We ran DFT (r2SCAN) on monoclinic Rb₂Co₃O₂(SO₄)₂ (#12) and found that its calculated electronic band gap is 1.30 eV.